Simulation summary

wurtzite InN (P6₃mc, #186), Taᵢ center by DD-RSH-CAM + a hydrogenic model with r2SCAN's band mass (remark: an unsure finite-size correction; a lower state may be missing; spin-orbit coupling matters here, and is left out; less sure for a partly filled d or f shell; the guest may have taken a host atom's site; this method missed its lab check) => ε(5+/4+) − E_v 0.55 eV, E_c − ε(5+/4+) 0.13 eV
diamond cubic Si, Osᵢ center, ground-state configuration in each charge state by r2SCAN (remark: one charge would lose its carrier to a band) => ε(2+/+) − E_v -0.14 eV, pressure coefficient of ε(+2/+1) − E_V -5 meV/GPa, pressure dependence of the (+2/+1) level depth below E_C, d(E_C − E_T)/dP -13 meV/GPa
4H-SiC (P63mc), Ta on C's site, on the 2a site with 4 Si neighbours at a mean 1.89 Å by G₀W₀@r2SCAN + r2SCAN relaxation energies (remark: spin-orbit coupling matters here, and is left out; less sure for a partly filled d or f shell; the host's gap may be too narrow; not converged with the cell's size; not checked against measurements) => ε(2+/+) − E_v 1.36 eV
zinc-blende InAs (F4̄3m, #216), H_As center by r2SCAN+rVV10 with HSE06 band edges (remark: spin-orbit coupling matters here, and is left out; a charge may not be stable; a lower state may be missing; this method missed its lab check) => ε(2+/0) − E_v 0.33 eV, E_c − ε(2+/0) 0.10 eV
monoclinic Ga₂O₃, C_O–C_O center, ground-state configuration in each charge state by HSE06 (remark: not checked against measurements) => ε(2+/+) − E_v 2.86 eV, pressure coefficient of ε(+2/+1) − E_V -12 meV/GPa, pressure dependence of the (+2/+1) level depth below E_C, d(E_C − E_T)/dP 58 meV/GPa
monoclinic HfO₂, Tiᵢ center, spin state with total moment 1 μB for defect charge +3 and 0 μB for defect charge +2 by HISS (remark: the spin is unsure; a lower electronic state was found; this method missed its lab check) => ε(3+/2+) − E_v 3.79 eV, E_c − ε(3+/2+) 2.79 eV
ordered Hf₀.₅Zr₀.₅O₂ (P2₁, #4), Cr_Zr center, ordered alloy by r2SCAN with HSE06 band edges (remark: a charge may not be stable; less sure for a partly filled d or f shell; the host's gap may be too narrow; this method missed its lab check) => ε(-/2-) − E_v 4.43 eV, E_c − ε(-/2-) 1.27 eV
an extra Mn atom in amorphous SiO2, mean over cells' lowest sites by PBEsol on r2SCAN geometries (remark: not checked against measurements; a learned potential made the glass; inside a band) => ε(3+/2+) − E_v -1.05 eV
CuAu-I ordered In₀.₅Ga₀.₅As (P4̄m2, #115), As_In center, spin state with total moment 0 μB for defect charge +2 and 1 μB for defect charge +1 by r2SCAN (remark: this method missed its lab check) => ε(2+/+) − E_v 0.13 eV, E_c − ε(2+/+) 0.17 eV
2H-WSe₂, H_Se center by HSE06 (remark: this method missed its lab check) => ε(+/0) − E_v 0.40 eV, E_c − ε(+/0) 1.11 eV, ε(0/-) − E_v 1.04 eV, E_c − ε(0/-) 0.48 eV
freestanding 2H-phase WS₂ monolayer with one S atom replaced by Cl under 4% in-plane biaxial tension by r2SCAN+rVV10 (remark: a shallow level, mostly set by the cell's size; depends on the cell's size; such values missed their lab check) => ε(+/0) − E_v 0.58 eV, E_c − ε(+/0) 0.44 eV, vacuum-aligned ε(+1/0) -5.11 eV
an adatom of Ag on free-standing monolayer 1T-SnS2 by dielectric-dependent range-separated hybrid r2SCAN (remark: depends on the cell's size; such values missed their lab check) => ε(+/0) − E_v 2.58 eV, E_c − ε(+/0) 1.00 eV, vacuum-aligned ε(+1/0) -5.44 eV
diamond-cubic Ge, Se_Ge center, spin state with total moment 1 μB for defect charge +1 and 0 μB for defect charge 0 by r2SCAN (remark: depends on the cell's size; this method missed its lab check) => ε(+/0) − E_v 0.29 eV, E_c − ε(+/0) 0.16 eV; vs measured: Ge (Fd-3m): defect level below the conduction band 0.28 eV (for Se, 300 K, donor)
wurtzite GaN (P6₃mc, #186), V_Ga–Hᵢ center, spin state with total moment 1 μB for defect charge -1 and 0 μB for defect charge -2 by HSE06 => ε(-/2-) − E_v 1.74 eV, E_c − ε(-/2-) 1.48 eV
V_Se–V_Se vacancy pair (adjacent sites, same plane) in free-standing puckered ML GeSe by r2SCAN+rVV10 (remark: the same atoms are lower as another defect; such values missed their lab check) => ε(+/0) − E_v 0.02 eV, E_c − ε(+/0) 1.59 eV, vacuum-aligned ε(+1/0) -4.97 eV, ε(0/-) − E_v 1.25 eV, E_c − ε(0/-) 0.36 eV, vacuum-aligned ε(0/-1) -3.74 eV
2H-MoS₂ (P6₃/mmc, #194), Feᵢ center by HSE06 (remark: a lower state may be missing; less sure for a partly filled d or f shell; this method missed its lab check) => ε(2+/+) − E_v 0.46 eV, E_c − ε(2+/+) 0.98 eV, ε(+/0) − E_v 1.22 eV, E_c − ε(+/0) 0.22 eV